According to r²SCAN+rVV10, one Ru atom on free-standing monolayer 1T-PtSe2 with one Se vacancy in the upper face (where it lands from below) (remark: the spin state depends on the k-mesh) has a Hirshfeld moment on Ru of 2.46 μB and a net spin moment of 4 μB.